First-principles data

Compound & Case & Functional & Remark & Stable charge state at the VBM of Si0.75Ge0.25 [e] & Most stable defect charge when the Fermi energy is at the bottom of the Si0.75Ge0.25 conduction band [e] \\
\hline
substitutional S on the Si sublattice with added H, near the interface of HfO2/SiO2 on Si0.75Ge0.25(001) with the in-plane lattice constant of Si & 2.5 Å into the Si0.75Ge0.25 from interface 1, the upper (001) face of Si0.75Ge0.25 against SiO2 & r²SCAN & one site in one model; shallow levels aren't counted & 1 & 0.00 \\
near-interface V_O–H complex for SiO2 on Si0.75Ge0.25(001) pseudomorphically strained to Si & 1.8 Å into the amorphous SiO2 from interface 1 & r²SCAN & one site in one model; shallow levels aren't counted; its depth differs with its charge & 1 & -1 \\
S on Si's site near the interface of pseudomorphic Si0.75Ge0.25 on Si(001) & 2.1 Å into the Si from interface 1, at a site bonded to 4 Si & HISS & one site in one model; shallow levels aren't counted & 2 & 0.00 \\